Computed values

LuAl3O6 (space group Cmcm) by DFT (r2SCAN) -> formation energy -3.36 eV atom⁻¹
LiCd2GaTe4 (space group I-42m) by r2SCAN+rVV10 -> formation energy -0.61 eV atom⁻¹
Fe8NiPt7 (space group P4/mmm) by DFT (r2SCAN) -> formation energy -0.31 eV atom⁻¹
InThMo2N5 (space group P2) by DFT (r2SCAN) -> formation energy -0.73 eV atom⁻¹
Mn2Al3Si2 (space group I4/mmm) by DFT (r2SCAN) -> formation energy -0.17 eV atom⁻¹
NbV2Se2 (space group P-3) by r2SCAN+rVV10 -> formation energy -0.33 eV atom⁻¹
AuF3 (space group P-1), no spin by r2SCAN+rVV10 -> formation energy -1.16 eV atom⁻¹; vs experiment: AuF3 (P6122): formation enthalpy = -0.902 eV/atom (298 K)
vanadium monoxide (space group P-6m2) by r2SCAN+U -> formation energy -1.76 eV atom⁻¹; vs experiment: VO (Fm-3m): formation enthalpy = -418 kJ/mol (298 K)
Ti2VSiP5 (space group P2_1/c) by r2SCAN+rVV10 -> formation energy -0.80 eV atom⁻¹
TaGa2Ge2 (space group Pn-3m) by DFT (r2SCAN) -> formation energy -0.01 eV atom⁻¹
BiRuF7 (space group P-1) by r2SCAN+rVV10 -> formation energy -2.27 eV atom⁻¹
CoAg6Sn (space group R-3m) by DFT (r2SCAN) -> formation energy 0.16 eV atom⁻¹
HfFeSi2 (space group Immm) by DFT (r2SCAN) -> formation energy -0.58 eV atom⁻¹
LaCF (space group C2/m) by r2SCAN+rVV10 -> formation energy -2.24 eV atom⁻¹
Y2CoVN4 (space group C2/m) by DFT (r2SCAN) -> formation energy -1.31 eV atom⁻¹
CuMgGe3N5 (space group P2_1) by r2SCAN+rVV10 -> formation energy -0.36 eV atom⁻¹